{"formula": "copper metavanadate(100) slab", "sg": "P-1, No. 2", "case": "6.9 Å thick film", "xc": "DFT (PBEsol)", "average nearest-neighbor distance ⟨dNN⟩ [Å]": 1.708, "film thickness measured between the outermost atomic centers [Å]": 5.578, "min. internuclear distance [Å]": 1.657}